Q: What does r2SCAN on HSE06 geometries give for a magnesium–gallium defect pair (Mg_{Ga}–Ga_{i}) in monoclinic Ga2O3 (charge +1, spin 1/2, on the Ga site with 6 O at a mean 2.00 Å, about C1 symmetry, nucleus: Ga with 4 O at 1.82 to 2.21 Å and 1 Ga at 2.48 Å, part of the defect and with the most spin) (remark: this charge is never the stable one)?
A: The ⁶⁹Ga nuclear quadrupole coupling eQV_zz/h is -20.9 MHz and the N↑ − N↓ in the atom's Voronoi cell is 0.280 electrons.

Task: estimate the PBEsol on rescaled r2SCAN geometries result for a free-standing (111) nanofilm (thickness 0.71 nm) of Ag (space group No. 225) (3 atomic layers thick, top surface covered by an ordered fluorine overlayer at 6.9 atoms nm⁻²) (remark: not checked against measurements).
Answer: [E(slab + n F) − E(slab) − (n/2) E(F2)]/n without ZPE -2.36 eV

Q: What does r2SCAN+rVV10 give for wurtzite AlN with Ga on 4.17% of the cation sites and Y on 4.17% of the cation sites (stress-free, one quasi-random Al44Ga2Y2N48 cell, lowest unconstrained path found for polarization reversal in 48 formula units)?
A: The transition-state volume per cation is 21.74 Å³, the c/a ratio in the transition-state geometry is 1.605 and the calculated VBM–CBM gap (at the transition state) is 3.92 eV.

Q: What does r2SCAN give for a lanthanum–vacancy defect pair (La_{Al}–V_{Al}) in corundum (Al2O3) (in the q = -3 charge state) (remark: such values missed their lab check, which had only other elements)?
A: The initial-state chemical shift of the aluminum 2p binding energy for one atom 1.0 Å from the centre of the defect, referenced to the perfect lattice is -1.16 eV and the initial-state chemical shift of the aluminum 2p binding energy for one atom 5.1 Å from the centre of the defect, referenced to the perfect lattice is -1.58 eV.